[DFT (PBEsol)] GdP₅ in P2₁/m, (001)-oriented surface, t_film = 10.4 Å (remark: doubtful: the cell's symmetry or starting geometry may have kept it from a lower structure): magnetic moment = 1.2 μ_B/atom
[DFT (PBEsol)] Li2Cu2TiS4 in I-42m: volume per atom = 18 Å3/atom
[r2SCAN meta-GGA] HfTiZnGa in I-4m2: heat of formation = -0.4 eV atom⁻¹
[DFT (PBEsol)] Hf3ZrTiSe10, Cl substituting for Se (site 2 of 10) in a sheet, 1 in 20 (remark: doubtful: it relaxed to a cell whose proportions differ from the given one's by over 8%): energy of substitution = -0.9 eV
[r2SCAN meta-GGA] TiTaW₂ in P-3m1, neutral vacant tungsten site (next to 4 Ta, 3 Ti and 1 W), 36 atoms per supercell: electronic DOS in a window of about ±0.4 eV centered on the Fermi energy = 1.018 states/eV per atom
[PET-OMat-S (machine-learned potential)] Mg₂PbS₃ in P-3m1: lowest q = 0 optical phonon frequency ν_opt (minus sign if imaginary) = 67.66 cm-1
[r2SCAN+SOC] Mg₂Rh₅B₂Ge in P4/mbm, aluminum substitutional on germanium, on 1 of 4 sublattice sites: energy of substitution = -0.9 eV
[MACE-MPA-0 (machine-learned potential)] EuIrPt in Imma: G_Hill = 57.70 GPa, E_Hill = 153.3 GPa, maximum zone-centre phonon frequency ω_max of the modelled cell = 178.9 cm-1, energy of mixing ΔE_mix (reference states: EuPt₂ and EuIr₂, both in space group Fd-3m) = 31.51 meV per atom, Poisson's ratio ν_H in the Hill approximation = 0.328, longitudinal wave velocity of the polycrystalline aggregate = 3.805 km s⁻¹
[SOGGA] Cd₃Zn₂S₃Te₂ in Cm, gallium substitutional on cadmium (site 3 of 3), on 1 of 9 sublattice sites: energy of substitution = 0.9 eV
[BEEF-vdW] FeCo₂Pt₅Ni₂ in P4/mmm, (110)-oriented surface, t_film = 7.6 Å: electronic DOS in a window of about ±0.2 eV centered on the Fermi energy = 1.270 states/eV per atom, spin polarisation of the electronic states near the Fermi level = -53.08 %, largest atomic spin magnetic moment = 3.084 μ_B
[PET-MAD-S 1.6 (machine-learned potential)] Sr₄Cu₄Si₃Ge₅ in Cm: G_Hill = 38.66 GPa, E_Hill = 97.47 GPa, maximum zone-centre phonon frequency ω_max of the modelled cell = 347.9 cm-1, Poisson's ratio ν_H in the Hill approximation = 0.261, longitudinal wave velocity of the polycrystalline aggregate = 4.684 km s⁻¹, transverse sound velocity v_t of the polycrystalline aggregate = 2.665 km s⁻¹
[r2SCAN meta-GGA] Mg₂MoInO₆ in R3, calcium substitutional on magnesium (site 1 of 2), on 1 of 8 sublattice sites: total magnetization of the cell = 4 μ_B, largest atomic spin magnetic moment = 0.650 μ_B
[HSE06 hybrid DFT] IrB3 in P-6m2: electronic DOS in a window of about ±0.2 eV centered on the Fermi energy = 0.292 states/eV per atom, average Fermi velocity = 7.427 10⁵ m/s
[vdW-DF-cx] Ag₃AuAl₄S₂Te₆ in P1 (remark: doubtful: it includes the strain energy of another functional's geometry): energy of mixing ΔE_mix (reference states: Ag₂Al₂STe₃ and Au₂Al₂STe₃, both in space group P1) = 9.986 meV per atom
[PET-MAD-S 1.6 (machine-learned potential)] NbPd₅Ag₂ in I4/mmm, gold substitutional on palladium (next to 4 Ag, 2 Nb and 6 Pd), on 1 of 20 sublattice sites: energy of substitution = 0.3 eV
[rMS-RPBEl] Cd4SSe2Te in I-42m, I substituting for Se, 1 in 8 (remark: doubtful: it includes the strain energy of another functional's geometry): energy of substitution = 1.1 eV